According to DFT-r2SCAN, Co solute atom at the Σ3 (112) symmetric tilt grain boundary about [1$\bar{1}$0] in fcc Rh (replacing Rh at the most open boundary site, coverage of one solute atom per 0.71 nm²) (remark: this method missed its lab check) has a segregation energy from substitutional solution in bulk rhodium (negative when the solute is bound) of 0.08 eV.